compound, case, method, remark, "log10 of the net rate per site in s⁻¹, ignoring competing reactions (150 °C)", "log10 of the net rate per site in s⁻¹, ignoring competing reactions (250 °C)", "log10 of the net rate per site in s⁻¹, ignoring competing reactions (350 °C)"
"amorphous SiO2 with a methylated surface, used as a model of SiOCH, having 2.8 Si-CH3 and 1.4 OH per square nanometer", "reaction C-H* + RuO4 → C-(RuO4·H)* at a full inhibitor layer of pivalic acid (bound by tBuCOOH + OH* → C5H9O2* + H2O; 0.7 per nm²), 1.45 nm² supercell, gas pressure 10 Pa", transition-state theory on ωB97M-V//r2SCAN+rVV10, not checked against measurements; one patch of a glass that a learned potential made; the slab may have a lower form; with estimated vibrations, -10.3, -8.3, -6.9